Computed values

Q: What does r2SCAN meta-GGA give for the (100) face of ScRuCoP2 (space group I-4m2, no. 119) (5.7-Å-thick slab)?
A: The work function Φ is 4.46 eV.

Task: estimate the r2SCAN meta-GGA result for a (100)-oriented slab of LaPdGe2Si (thickness t ≈ 11 Å (ordered-cell indices)).
Answer: work function Φ 3.93 eV

Q: What does AM05 give for the (100) face of SrMg2InSn (space group I4mm, no. 107) (11.7-Å-thick slab) (remark: doubtful: the k-mesh, or the interpolation on it, may be too coarse)?
A: The work function Φ is 2.94 eV.

Q: What does GGA-PBEsol give for a (100)-oriented slab of Fe5Rh (approximately 13 Å thick, with Cu on the outermost Fe sites)?
A: The work function Φ is 4.52 eV.

Q: What does vdW-DF3-opt1 give for the (11-20) face of CaZnGe (space group P6_3/mmc, no. 194) (4.2-Å-thick slab)?
A: The work function Φ is 3.46 eV.

Q: What does HSE06 hybrid DFT give for a (100)-oriented slab of LaPtAuAl2 (thickness: approx. 9 Å, indexing: ordered cell, substitution: Ga for outermost Al)?
A: The work function Φ is 3.84 eV.

Q: What does HISS give for a (010)-oriented slab of PtNi2 (roughly 11 angstroms thick) (remark: doubtful: the cells may be in different spin or electronic states, so their differences needn't come from the stated change)?
A: The work function Φ is 4.90 eV.

Task: estimate the GGA-PBEsol result for the (110) surface of Rh3Pt (space group P4/mmm) (3.8 Å film).
Answer: work function Φ 5.53 eV

Q: What does HSEsol give for the (11-20) surface of La2AuZnSi2 (space group P-6m2) (10.6 Å film)?
A: The work function Φ is 3.65 eV.

Q: What does DFT-LDA give for the (101) face of YNi2Cu4 (space group I4/mmm, no. 139) (11.3-Å-thick slab)?
A: The work function Φ is 4.90 eV.

Q: What does GGA-PBEsol give for the (101) surface of TaMoN (space group P4/nmm) (8.6 Å film)?
A: The work function Φ is 4.62 eV.

Q: What does HSE06 hybrid DFT give for the (010) face of Ga3NAsSb (space group Imm2, no. 44) (5.9-Å-thick slab) (remark: doubtful)?
A: The work function Φ is 4.21 eV.